With G0W0@ωB97X-D3(BJ)//ωB97X-D3(BJ), we obtain for gaseous WH6 (name: tungsten hexahydride) (remark: not checked against measurements) an IE of occupied level 1, numbered from the top with degenerate levels merged of 11.0 eV, an IE of occupied level 2, numbered from the top with degenerate levels merged of 11.8 eV, an IE of occupied level 3, numbered from the top with degenerate levels merged of 12.1 eV and an IE of occupied level 4, numbered from the top with degenerate levels merged of 14.8 eV.
Calculations on a Co atom (in CHCoO2; bonded to 2 O and C, and to 2 O of the surface) of the adsorbed product of the step O-Co(C5H5)* + HCOOH → O-Co(O2CH)* + CpH (earlier: CoCp2 binds at O-H and loses Cp as CpH) on (101) face of alpha-cristobalite SiO2 carrying 4.9 hydroxyls per square nanometre as single silanols (coverage 0.61 × 10¹⁴ cm⁻²) with r2SCAN ΔSCF on r2SCAN+rVV10 geometries (remark: not checked against measurements; the product may have lower forms; less sure, as electrons probably drifted into a level that the hole pulls down; about the mean of a spin-split line; functionals disagree widely; less sure for a transition metal in a compound) yield a ΔBE(Co 2p3/2) relative to Co coordinated to 7 C in gaseous CoCp(CO)2 of 1.26 eV and a final-state (screening) part of the Co 2p3/2 shift (relative to Co bonded to 7 C in gaseous CoCp(CO)2) of 1.02 eV.
Calculations on a surface O atom (bonded to 2 Hf; level with the adsorbate-free surface's top heavy atom) beside intact adsorbed B2H6 on HfO2(001) (monoclinic, clean surface) (coverage 0.95 × 10¹⁴ cm⁻²) with r2SCAN ΔSCF on r2SCAN+rVV10 geometries (remark: its lab check passed, but had no case like this; the surface is metastable, as it has a lower form; at best metastable, as a reacted form is lower; a bond of the surface opens) yield an E_B(O 1s) (adsorbate-free surface E_vac = 0, calibrated to one experimental line) of 535.04 eV, an O 1s relative binding energy (substrate line set to zero) of -1.00 eV, an initial-state term of ΔE_B(O 1s) relative to the substrate line of -1.01 eV and a final-state component of the O 1s CLS (referenced to the substrate line) of 0.01 eV.
With rev-vdW-DF2, we obtain for Al(CH3)3 adsorbed on Ru(0001) precovered with 11.8 F per nm² (1.02 nm² cell) (remark: this method missed its lab check on clean surfaces; it may split as it lands) an adsorbate binding energy (negative = attractive) of -1.70 eV.
With rev-vdW-DF2, we obtain for CH3CH2I(ads) → CH3CHI(ads) + H(ads) on acetylacetonate-covered Rh(111) (1.9 ligands/nm²) (1.57 nm² cell, acac: acetylacetonate) (remark: not checked against measurements) a ΔE of reaction with adsorbates at infinite separation of 0.05 eV.
With TASK, we obtain for interstitial O atom in the vicinity of the a-HfO2/a-InGaZn4O7 interface (a-HfO2 at 0.3 Å from interface 2, charge state +2: 1 O, charge state -2: 1 Hf + 1 In + 1 Zn) (remark: one site in one model; the glass itself may hold the carrier; includes a wider rearrangement of the stack; not converged with the cell's size; its depth differs with its charge; the same calculation in HSE06 missed its lab check) a (+2/+1) charge transition level above the a-InGaZn4O7 VBM of 0.16 eV.
With r2SCAN molecular dynamics, we obtain for one impact of a neutral 25 eV F atom on self-supported h-BN sheet one atomic layer thick (normal incidence, aim point 0.1 Å from the highest-lying B, line–atom distances 0.10 Å (B, at top) and 1.38 Å (N, at top), 0 K, depth = distance below the highest host atom, negative when above) (remark: one trajectory, not a mean) a projectile kinetic energy E_k at time 49.4 fs of 0.84 eV, a projectile kinetic energy E_k at time 73 fs of 0.71 eV and a projectile kinetic energy E_k at time 96.9 fs of 0.67 eV.
With PBEsol ΔSCF on r2SCAN+rVV10 geometries, we obtain for an F atom (bonded to C, and to Mg of the surface; F-C 1.44 Å, F-surface Mg 2.22 Å; one of 2 alike) of intact adsorbed hexafluorobutadiene on bare MgO(100) (coverage 0.71 per nm²) (remark: its lab check passed, but had no case like this; at best metastable, as a reacted form is lower) an E_B(F 1s) (adsorbate-free surface E_vac = 0, calibrated to one experimental line) of 691.04 eV.